DFT results

| formula | symmetry | case | theory | remark | result |
|---|---|---|---|---|---|
| fluorinated wurtzite-phase ZnO(10-10) carrying 11.9 F/nm² | - | F atom (bonded to Zn of the surface) of reacted ClF3 (split into ClF2 (on O and Zn) and F (on Zn)), coverage 0.75 per nm² | r2SCAN on r2SCAN+rVV10 geometries | the surface is metastable, as it has a lower form; other products may be lower | ground-state QTAIM charge of F -0.66 e; Bader charge of F with the core hole (hole charge included) 0.02 e; adsorbate's uptake of Bader electrons in response to core ionisation (overstates the charge transfer) 0.37 |
| non-crystalline In-Ga oxide of metal composition In:Ga = 2:1 | - | O atom (bonded to 3 In and 1 Ga; 2.86 Å from the defect) at an O vacancy holding two H (charge +2; as one H on metal and a hydroxyl; the missing O was bonded to 2 In and 2 Ga; nearest metals Ga at 1.9 Å, In at 2.2 Å, In at 2.3 Å, Ga at 3.3 Å and Ga at 3.5 Å) | r2SCAN meta-GGA | not checked against measurements; a learned potential made the glass; without the cell's charged background, about 0.2 eV higher per unit of positive charge; with the core hole its sign may differ | initial-state contribution to the O 1s binding energy shift from the average over O atoms in the defect-free film -0.03 eV; initial-state contribution to the O 1s binding energy shift, referenced to the same atom with no defect present 0.03 eV |
| AlCl* on Al/Cu-terminated η2-CuAl(001) (b < c < a) | - | 1.23 nm² cell | rev-vdW-DF2 | - | average Bader charge per adsorbate at a coverage of 6.5 nm⁻² 0.05 e; work function for an areal density of 8.1 adsorbates per nm² 5.13 eV; average Bader charge per adsorbate at a coverage of 8.1 nm⁻² 0.21 e |
| the reaction N2O* → NO* + N* on Rh(111) precovered with 1.9 (EtCp) per nm² | - | 1.57 nm² cell | rev-vdW-DF2 | this method missed its lab check on clean surfaces' barriers; the clean surface's cell may differ in width | coverage-induced shift of the transition-state energy from its clean-surface value, both relative to the gas phase 0.02 eV |
| decomposition of adsorbed CH2NH2 to adsorbed CH2 and adsorbed NH2 on Al/Ru-terminated RuAl(110) | - | - | r2SCAN+rVV10//rev-vdW-DF2 | not checked against measurements; the slab's lower magnetic state isn't used | ΔE_rxn (species adsorbed separately) -0.45 eV |
| cleavage of the Ti–O bond of TiF3–OSi(OH)3, a molecular model of titanium silicate, by H2O2 in aqueous solution with retention of the O–O linkage | - | 3 further explicit waters, etchant at 1 mol/L, a path on which the metal first binds the new group | ωB97M-V/SMD//B3LYP-D4 | this method missed its lab check; includes the metal's uptake of water; the metal may hold too few waters; forms with a further bridge, which can be much lower, were left out | relative Gibbs energy of the pre-reactive complex (25 °C, separated reactants as zero) -35.7 kJ/mol; ΔG‡(TS1) vs. separated reactants (Ti–O formation, 25 °C) -5.6 kJ/mol; free energy of intermediate 1 (bond not yet cleaved, new ligand other than water bound to the metal) at 25 °C with respect to the separated reactants -32.2 kJ/mol; Gibbs free energy of the second intermediate (bond intact, new non-water ligand on the metal) relative to the separated reactants at 25 °C -1.9 kJ/mol; Gibbs free energy of the third intermediate (bond intact, new non-water ligand on the metal) relative to the separated reactants at 25 °C -30.5 kJ/mol; Gibbs energy of the fourth intermediate relative to the separated reactants, with the bond whole and a new group other than water on the metal, 25 °C -17.0 kJ/mol |
| β-gallium oxide | C2/m | complex formed by an oxygen interstitial and hydrogen at an interstitial site, net spin 1 μB at charge +2 and 0 μB at charge +1 | HISS | the pair isn't bound at some charges; such values missed their lab check | relaxation energy in charge state +2, from the equilibrium geometry of charge state +1 1.65 eV; Huang–Rhys factor on the q = +2 potential energy surface, starting from the q = +1 structure 46; effective phonon energy ħΩ in charge state +2, along the +2/+1 configuration coordinate 32 meV; relaxation energy in charge state +1, from the equilibrium geometry of charge state +2 1.89 eV; Huang–Rhys factor on the q = +1 potential energy surface, starting from the q = +2 structure 42; effective phonon energy ħΩ in charge state +1, along the +2/+1 configuration coordinate 41 meV |
| monoclinic ZrO2 | P21/c | Pt on Zr's site, charge +1, spin 1/2, about C1 symmetry, nucleus: O with 3 Zr at 2.05 to 2.19 Å, 2.79 Å from the atom with the most spin | r2SCAN on HSE06 geometries | in a test radical the isotropic part was over 25% off the all-electron value | isotropic ¹⁷O HFCC -5.81 MHz; anisotropic ¹⁷O hyperfine coupling constant b (A∥ = a + 2b) -5.28 MHz |